Calculated properties

Crystal  Space group  Case  Theory  Remark  Result
the reaction SiHCl3* → SiHCl2* + Cl* on Si-terminated NiSi2(111) precovered with 15.6 Si per nm²  -  1.15 nm² cell  harmonic transition-state theory on optB88-vdW//rev-vdW-DF2  the same calculation in rev-vdW-DF2 missed its lab check on clean surfaces' barriers; the saddle is mainly another motion than the bond's breaking  log₁₀ of the forward rate constant kf (s⁻¹) at 200 °C 7.7; log₁₀ of the forward rate constant kf (s⁻¹) at 300 °C 8.5; log₁₀ of the forward rate constant kf (s⁻¹) at 400 °C 9.1; log10 of the reactive sticking probability at 300 °C -3.9
CdTe (cadmium telluride)  -  Zr substituting for Cd, charge +2, atom: Cd with 4 Te at 2.81 to 2.98 Å, 4.7 Å from the defect  PBEsol ΔSCF on r²SCAN geometries  such values missed their lab check, which had only other elements  Cd 3d core-level binding energy shift from the defect-free crystal 0.53 eV
tetragonal HfSiO4 (hafnium silicate)  I4_1/amd  Y substituting for Hf neighboring B substituting for Si, charge -1, spin 1/2, about Cs symmetry, nucleus: O with 1 B at 1.49 Å and 2 Hf at 2.21 to 2.45 Å, 2.04 Å from the atom with the most spin  hybrid DFT (HSE06)  the sign means little, as η is near 1  quadrupolar coupling constant χ of oxygen-17 9.06 MHz; η_EFG 0.93
the gas-phase protolysis SiF2(NH2)2 + NH3 → SiF(NH2)3 + HF  -  -  ωB97M-V//ωB97X-D3(BJ)  -  enthalpy of reaction at 298 K 90.0 kJ/mol; ΔrG(100 °C, 1 bar) 91.8 kJ/mol; ΔrG(200 °C, 1 bar) 92.0 kJ/mol; ΔrG(300 °C, 1 bar) 92.0 kJ/mol; ΔrG(400 °C, 1 bar) 91.8 kJ/mol
cubic yttrium oxide  Ia-3  N substituting for O neighboring N substituting for O, charge +2, spin 1, about C2 symmetry, nucleus: O with 4 Y at 2.20 to 2.35 Å, 4.61 Å from the atom with the most spin, mean of 2 alike  r²SCAN on HSE06 geometries  in a test radical the isotropic part was over 25% off the all-electron value  ¹⁷O isotropic hyperfine coupling constant -1.25 MHz; electron–nuclear dipolar coupling constant T for ¹⁷O (A∥ = A_iso + 2T) -0.41 MHz
Pd2Si  P-62m  free-standing 0.96 nm diameter [2-1-10] nanowire, 33 atoms per repeat, as Pd22Si11  DFT (r2SCAN)  not checked against measurements; partly reconstructed from the ideal cut  excess energy with respect to bulk at 0 K 0.632 eV per atom; surface excess energy based on nominal area at 0 K 1.71 J m⁻²
the aqueous cleavage of the Mo-O bond of MoO2(OH)-OMoO2OH (a cluster model of MoO3) by F⁻  -  4 further explicit waters, etchant at 1 mol/L, a path on which the metal first binds the new group  B3LYP-D4/C-PCM  this method missed its lab check; the metal has fewer neighbors than in many solids, so may react far more easily than its film; the metal may hold too few waters; ωB97M-V's barriers on metals are below measured ones; forms with a further bridge, which can be much lower, were left out  ΔG at 25 °C from the lower to the upper of the two points defining the ωB97M-V barrier 33.2 kJ/mol
antipolar orthorhombic (Pbca) ZrO2 with Y on 9.38% of the cation sites and V on 9.38% of the cation sites  -  stress-free, one quasi-random Zr26Y3V3O64 cell  DFT (LDA)  not checked against measurements  short lattice constant of the pseudocubic cell 4.971 Å; second-longest pseudocubic lattice parameter 5.025 Å; longest edge of the pseudocubic cell 5.195 Å